First-principles data

- InSb (F-43m) with Mg on 1.56% of the In sites (2.3×10²⁰ cm⁻³), periodic array of neutral dopants, at the undoped r2SCAN+rVV10 lattice, no spin-orbit coupling: LAK on r2SCAN geometries (remark: not checked against measurements) Fermi level below the valence band edge (undoped host with as many holes in jellium) 0.126 eV
- Be-doped GaP (F-43m, 6.25% of Ga sites substituted, 1.5×10²¹ cm⁻³), periodic charge-neutral doping, pristine r2SCAN lattice constants, SOC not included: LAK on r2SCAN geometries (remark: not checked against measurements) Fermi level below the valence band edge (undoped host with as many holes in rigid bands) 0.324 eV, density of states at the Fermi level (undoped host with as many holes in rigid bands) 7.6e+21 per eV per cm³
- AlP (F-43m) with Be replacing 3.12% of the Al atoms (7.6×10²⁰ cm⁻³), periodic charge-neutral doping, pristine r2SCAN lattice constants, SOC not included: TASK on r2SCAN geometries (remark: not checked against measurements) Fermi level below the valence band edge (undoped host with as many holes in jellium) 0.132 eV
- 3C-SiC (space group F-43m) with 1.56% of the Si atoms replaced by B (7.6×10²⁰ cm⁻³), periodic charge-neutral doping, pristine r2SCAN lattice constants, SOC not included: TASK on r2SCAN geometries (remark: not checked against measurements) Fermi level below the valence band edge (undoped host with as many holes in rigid bands) 0.100 eV, density of states at the Fermi level (undoped host with as many holes in rigid bands) 1e+22 per eV per cm³
- InSb (F-43m) with Be on 1.56% of the In sites (2.3×10²⁰ cm⁻³), periodic array of neutral dopants, at the undoped r2SCAN+rVV10 lattice, no spin-orbit coupling: LAK on r2SCAN geometries (remark: not checked against measurements) Fermi level below the valence band edge (undoped host with as many holes in rigid bands) 0.126 eV, density of states at the Fermi level (undoped host with as many holes in rigid bands) 2.8e+21 per eV per cm³
- Si3Ge (P-4m2) with In on 3.12% of the Ge sites (3.8×10²⁰ cm⁻³), ordered alloy, periodic array of neutral dopants, at the undoped r2SCAN lattice, no spin-orbit coupling: r2SCAN (remark: not checked against measurements) Fermi level below the valence band edge (undoped host with as many holes in jellium) 0.187 eV
- WSe<sub>2</sub> (2H polytype, P63/mmc) containing 6.7×10²⁰ Zr atoms per cm³ on 4.17% of its W lattice sites, neutral dopants periodically arranged in the layered bulk, cell fixed to the undoped r2SCAN+rVV10 one, spin-orbit interaction omitted: LAK on r2SCAN+rVV10 geometries (remark: not checked against measurements) Fermi level below the valence band edge (undoped host with as many holes in rigid bands) 0.399 eV, density of states at the Fermi level (undoped host with as many holes in rigid bands) 8.6e+21 per eV per cm³
- InSb (F-43m) with Mg replacing 6.25% of the In atoms (9.0×10²⁰ cm⁻³), neutral dopant repeated periodically, cell clamped at the dopant-free r2SCAN+rVV10 lattice, SO coupling ignored: HSE06 on r2SCAN geometries (remark: not checked against measurements) Fermi level below the valence band edge 0.299 eV, Fermi level below the conduction band edge 0.733 eV
- AlSb (F-43m) with Cd replacing 3.12% of the Al atoms (5.4×10²⁰ cm⁻³), neutral dopant repeated periodically, cell clamped at the dopant-free r2SCAN+rVV10 lattice, SO coupling ignored: r2SCAN (remark: not checked against measurements) Fermi level below the valence band edge 0.158 eV, Fermi level below the conduction band edge 1.568 eV
- InP (F-43m) with Ca replacing 3.12% of the In atoms (6.1×10²⁰ cm⁻³), neutral dopant repeated periodically, cell clamped at the dopant-free r2SCAN+rVV10 lattice, SO coupling ignored: LAK on r2SCAN geometries (remark: not checked against measurements) Fermi level below the valence band edge (undoped host with as many holes in jellium) 0.165 eV
- cubic BN (F-43m) with Be on 3.12% of the B sites (2.7×10²¹ cm⁻³), periodic array of neutral dopants, at the undoped r2SCAN lattice, no spin-orbit coupling: r2SCAN (remark: not checked against measurements) Fermi level below the valence band edge (undoped host with as many holes in jellium) 0.319 eV
- Mg-doped AlSb (F-43m, 6.25% of Al sites substituted, 1.1×10²¹ cm⁻³), neutral dopant repeated periodically, cell clamped at the dopant-free r2SCAN+rVV10 lattice, SO coupling ignored: r2SCAN (remark: not checked against measurements) Fermi level below the valence band edge 0.239 eV, Fermi level below the conduction band edge 1.694 eV
- Ge-doped BP (F-43m, 3.12% of P sites substituted, 1.3×10²¹ cm⁻³), periodic charge-neutral doping, pristine r2SCAN lattice constants, SOC not included: r2SCAN (remark: not checked against measurements) Fermi level below the valence band edge (undoped host with as many holes in rigid bands) 0.357 eV, density of states at the Fermi level (undoped host with as many holes in rigid bands) 5.9e+21 per eV per cm³
- GaAlAs<sub>2</sub> in the P-4m2 structure with 6.25% substitution of Al by Be (6.8×10²⁰ cm⁻³), ordered-alloy model without spin-orbit coupling, periodic arrangement of neutral dopant atoms, undoped bulk r2SCAN cell dimensions: LAK on r2SCAN geometries (remark: not checked against measurements) Fermi level below the valence band edge (undoped host with as many holes in rigid bands) 0.185 eV, density of states at the Fermi level (undoped host with as many holes in rigid bands) 5.9e+21 per eV per cm³
- GaAlAs<sub>2</sub> in the P-4m2 structure with 3.12% substitution of Ga by Cd (3.4×10²⁰ cm⁻³), ordered-alloy model without spin-orbit coupling, periodic arrangement of neutral dopant atoms, undoped bulk r2SCAN cell dimensions: r2SCAN (remark: not checked against measurements) Fermi level below the valence band edge 0.114 eV, Fermi level below the conduction band edge 1.522 eV
- zinc-doped InAlP<sub>2</sub> (P-4m2) with [Zn_Al] = 1.4×10²¹ cm⁻³ (12.5% of that sublattice), ordered-alloy model without spin-orbit coupling, periodic arrangement of neutral dopant atoms, undoped bulk r2SCAN cell dimensions: HSE06 on r2SCAN geometries (remark: not checked against measurements) Fermi level below the valence band edge 0.271 eV, Fermi level below the conduction band edge 2.505 eV